Calculated properties

## methylated amorphous SiO2 (a model of SiOCH), with 2.8 Si-CH3 and 1.4 OH per nm², RuO4 adsorbed on a full inhibitor layer of butyltrihydroxysilane (bound by Si(nBu)(OH)3 → SiC4H11O3* + H*; 2.8 per nm²), less one molecule per cell,, 1.45 nm² cell
HSE06-D3(BJ)//r2SCAN+rVV10 results
remark: not checked against measurements; one patch of a glass that a learned potential made; the slab may have a lower form
molecular adsorption energy (negative if bound): -0.82 eV